Calculated properties

compound & symmetry & system & method & remark & result \\
\hline
monoclinic ZrO2 & P21/c & Zn on Zr's site, charge -1, spin 1/2, about C1 symmetry, nucleus: Zr with 7 O at 2.08 to 2.20 Å, 2.08 Å from the atom with the most spin & PBEsol on HSE06 geometries & this charge is never the stable one; the isotropic part is numerically unsure by about 3 MHz; the isotropic part lacks core polarization & ⁹¹Zr Fermi contact term A_iso 10.4 MHz \\
3C-silicon carbide & - & Rh_Si, net magnetization 1 μB (q = 0), 2 μB (q = -1) & DD-r2SCAN + one-dimensional multiphonon theory with HSE06 coupling & such values missed their lab check badly, and real capture can be far faster & direct multiphonon electron capture cross-section at 300 K, charge state 0 1.5e-14 cm² \\
rhombohedral lanthanum aluminate & - & N_i, using elemental reference phases for the atomic chemical potentials & rev-vdW-DF2 with HSE06 band edges & a lower state may be missing; not checked against measurements & defect formation energy with E_F halfway between the VBM and CBM 5.51 eV; thermodynamically stable charge state at E_F = E_VBM + E_g/2 -1 e \\
Si(111):H with one H on every atop site & - & band of the antisymmetric Si-C stretch of CH3 bonded to Si (mixed with the rock of CH3 bonded to Si; 2 modes per cell) at the reacting site after the step Si-H* + SiMe3(NMe2) → Si-SiMe3* + HNMe2, slab model with a cell area of 1.2 nm² & DFT-PBEsol & not checked against measurements; the product may have lower forms & per-cell infrared absorption intensity for light polarized normal to the surface 0.0 km/mol \\
monoclinic hafnium oxide & P21/c, No. 14 & Sc_Hf–Li_i pair, charge +1, spin 1/2, about C1 symmetry, nucleus: Hf with 7 O at 2.03 to 2.27 Å, 2.27 Å from the atom with the most spin & PBEsol on HSE06 geometries & the isotropic part lacks core polarization & ¹⁷⁷Hf Fermi contact hyperfine interaction -9.13 MHz; dipolar ¹⁷⁷Hf hyperfine coupling constant T (A∥ = a_iso + 2T) -0.20 MHz \\
hexagonal La2O3 & P-3m1 & Sb on La's site, net spin 0 μB at charge 0 and 1 μB at charge -1 & DFT-r2SCAN & one charge is never the lowest (negative U); the host also self-traps holes; such barriers missed their lab check, and real ones can be far lower & classical hole capture barrier at charge -1 from the configuration coordinate diagram 0.99 eV \\
grain boundary diffusion of H along the Σ5 (310)[001] symmetric tilt grain boundary in fcc Ir & - & - & DFT-r2SCAN & this method missed its lab check & ΔE_sub of H relative to the most stable H state there 1.04 eV; E(H_i) − E(most stable H state there) 0.00 eV \\
amorphous In2O3 & - & In atom (with a share of the trapped electrons; neighbours O at 2.09, 2.12, 2.27 and 2.38 Å; nearest metal In at 3.05 Å; 1.94 Å from the defect) at an O vacancy holding one H (charge -1; as H on metal; the missing O was bonded to 4 In; nearest metals In at 1.9 Å, In at 2.2 Å, In at 2.4 Å, In at 2.4 Å and In at 3.4 Å) & DFT-r2SCAN & not checked against measurements; a learned potential made the glass; it may ionize in a larger cell; metals trap two of the electrons, and in HSE06 such forms are almost never as stable as charge +1; includes a lasting rearrangement of the glass; without the cell's charged background, about 0.2 eV higher per unit of positive charge; with the core hole its sign may differ & initial-state ΔBE(In 1s) vs. the In mean in the defect-free film 0.11 eV; initial-state indium 1s core-electron binding energy minus that of the same atom without the defect 0.22 eV \\
(101) face of alpha-cristobalite SiO2 carrying 4.9 hydroxyls per square nanometre as single silanols & - & adsorbed product of the step O-InCl2* + Sb(SiMe3)3 → O-InCl(Sb(SiMe3)2)* + SiMe3Cl (earlier: InCl3 monomer binds at O-H and loses Cl as HCl), adsorbed at a surface density of 0.61 × 10¹⁴ per cm² & r2SCAN on r2SCAN+rVV10 geometries & the product may have lower forms & ΔE_vac (adsorbate-covered minus adsorbate-free surface) -0.62 eV \\
In–N bond cleavage in In(OH)F(H2O)-NHIn(OH)2(H2O) (a cluster model of InN) by HF2⁻ in aqueous solution & - & extra explicit waters: 3, etchant: 1 M, path: new group binds to the metal first & ωB97M-V/SMD//B3LYP-D4 & this method missed its lab check; includes the metal's uptake of water; the metal may hold too few waters; forms with a further bridge, which can be much lower, were left out & G_rel of the product complex (25 °C, reference: infinitely separated reactants) -69.7 kJ mol⁻¹ \\
As at the Σ3 (112)[1-10] symmetric tilt grain boundary of bcc Mo & - & solute swapped for a Mo atom 1.4 Å from the plane of the boundary, one per 0.73 nm² of boundary area & DFT-r2SCAN & this method missed its lab check & segregation energy relative to a substitutional site in bulk Mo (negative = favorable segregation) -0.41 eV \\
aluminum nitride (AlN) & - & Mg_Al–Vac_Al pair, charge 0, spin 1, about Cs symmetry, nucleus: Al with 4 N at 1.87 to 1.88 Å, 3.81 Å from the atom with the most spin, mean of 2 alike & DD-PBE0 on HSE06 geometries & the ground state is unsure; may be spin-contaminated; the isotropic part lacks core polarization & isotropic ²⁷Al HFCC -14.1 MHz; ²⁷Al anisotropic hyperfine constant b (A∥ = a + 2b) 0.67 MHz \\
amorphous In-Ga-Zn oxide (In:Ga:Zn = 2:1:3) & - & In atom (with a share of the trapped electrons; neighbours O at 2.06, 2.19, 2.30 and 2.64 Å; nearest metal In at 2.73 Å; 1.56 Å from the defect) at an O vacancy with one H 2.2 Å away (charge -1; as H on metal; the missing O was bonded to 1 Ga and 2 Zn; the metals nearest to the vacant site are In at 1.6 Å, In at 1.8 Å, Ga at 2.5 Å, Zn at 2.6 Å and Zn at 3.2 Å) & DFT-r2SCAN & not checked against measurements; a learned potential made the glass; the structure isn't a minimum in HSE06; metals trap two of the electrons, and in HSE06 such forms are almost never as stable as charge +1; includes a lasting rearrangement of the glass; without the cell's charged background, about 0.2 eV higher per unit of positive charge; with the core hole its sign may differ & initial-state ΔBE(In 1s) vs. the In mean in the defect-free film 0.43 eV; initial-state indium 1s core-electron binding energy minus that of the same atom without the defect 0.12 eV \\
HfZrO4 & Pc & Ta on Hf's site, polar orthorhombic phase, Hf and Zr in alternate (001) planes, charge -1, spin 1, about C1 symmetry, nucleus: Zr with 7 O at 2.05 to 2.33 Å, 3.36 Å from the atom with the most spin & r2SCAN on HSE06 geometries & hardly checked against measurements for such a metal; the isotropic part is numerically unsure by about 3 MHz; the isotropic part lacks core polarization; in a test radical the isotropic part was over 25% off the all-electron value & ⁹¹Zr Fermi contact term A_iso 5.05 MHz \\
MoC & P-6m2 & Bi migration by the vacancy mechanism, on Mo's site, paired with a vacancy of Mo & DFT-r2SCAN & this method missed its lab check & activation energy of diffusion at a fixed vacancy concentration 2.23 eV \\
amorphous Ga-Zn-O with Ga:Zn = 5:1 & - & O atom (neighbours Ga at 1.85 Å (which has 4 O), Ga at 1.92 Å (4 O), Ga at 1.99 Å (4 O); 2.22 Å from the defect) at an O vacancy (charge +2; the missing O was bonded to 4 Ga; nearest metals Ga at 1.9 Å, Ga at 2.1 Å, Ga at 2.2 Å, Ga at 2.4 Å and Ga at 3.6 Å), spectral broadening 1 eV, measured ZnO peak used as the energy calibration standard & r2SCAN with a full core hole & such values missed their lab check; a learned potential made the glass & O K-edge onset energy (σ = 0.25 Mb) 532.73 eV; O K-edge XAS centroid (528–548 eV) 538.56 eV; energy of the 1st of 2 peaks in the oxygen K-edge X-ray absorption spectrum 534.0 eV; O K-edge photoabsorption peak location (no. 2 of 2) 537.6 eV \\